Calculations on MgTiAu2 (P63/mmc) with DFT (PBEsol) (remark: doubtful) yield an electrical resistivity at 300 K of 106.1 micro-ohm cm.
Calculations on V3W5 (P4/mmm, #123) (at the lattice parameters of Ta3W5) with r2SCAN meta-GGA yield an electrical resistivity at 300 K of 9.7 micro-ohm cm.
Calculations on TiHfIr2 (P4/mmm) with r2SCAN meta-GGA yield an electrical resistivity at 300 K of 24.0 micro-ohm cm.
With DFT (PBEsol), we obtain for CoSnSi (P21/m, #11) an electrical resistivity at 300 K of 25.1 micro-ohm cm.